{"formula": "rhombohedral In3Al2P3As2", "sg": "R3m", "case": "under 1.5 GPa pressure", "xc": "HISS", "theoretical band gap E_g [eV]": 1.87}
{"formula": "orthorhombic Mg2GeO4", "sg": "Imma", "xc": "HISS", "theoretical band gap E_g [eV]": 6.24, "experiment": "Mg2GeO4 (spinel, Fd-3m): optical gap 5.1 eV (film, spectroscopic ellipsometry)"}
{"formula": "BaSr3Mg2Sb3As", "sg": "Cm", "xc": "DFT-PBEsol", "theoretical band gap E_g [eV]": 0.83}
{"formula": "CsSnF2Br", "sg": "Cm", "case": "-0.75% uniaxial strain along [010]", "xc": "DFT-HSE06", "theoretical band gap E_g [eV]": 3.79}
{"formula": "orthorhombic La2CoRhSi6", "sg": "Amm2", "xc": "DFT-r2SCAN", "theoretical band gap E_g [eV]": 0.00}
{"formula": "monoclinic Sr3La3AlGa2Si3", "sg": "C2", "xc": "mBEEF", "theoretical band gap E_g [eV]": 0.00}
{"formula": "tetragonal ZrTiPd2Cu2In2", "sg": "P-4m2", "xc": "WC", "theoretical band gap E_g [eV]": 0.00}
{"formula": "rhombohedral CaBi2SnO6", "sg": "R3", "xc": "DFT (LDA)", "theoretical band gap E_g [eV]": 3.04}
{"formula": "tetragonal AuMg4", "sg": "I4/mmm", "xc": "HISS", "theoretical band gap E_g [eV]": 0.00}
{"formula": "monoclinic Ag2CdSiSe2Te2", "sg": "C2", "xc": "DFT-HSE06", "theoretical band gap E_g [eV]": 1.26}
{"formula": "CdHgSeTe", "sg": "R3m", "case": "+3% biaxial strain in the (0001) plane, other dimensions held", "xc": "DFT (LDA)", "theoretical band gap E_g [eV]": 0.00}
{"formula": "Ba4AsBr5", "sg": "Immm", "xc": "DFT-PBEsol", "theoretical band gap E_g [eV]": 1.43}
{"formula": "monoclinic CaCN2", "sg": "C2/m", "xc": "DFT-PBEsol", "theoretical band gap E_g [eV]": 3.51}
{"formula": "Zr2SnS2Se4", "sg": "P3m1", "case": "on the lattice of Zr2TiS2Se4", "xc": "evGW0@r2SCAN", "theoretical band gap E_g [eV]": 0.83}
{"formula": "tetragonal K2LiScI2Br4", "sg": "I4/m", "case": "-0.75% equibiaxial strain in (110)", "xc": "DD-r2SCANH", "theoretical band gap E_g [eV]": 5.41}
{"formula": "monoclinic CaPdF5", "sg": "C2/c", "xc": "WC", "theoretical band gap E_g [eV]": 0.00}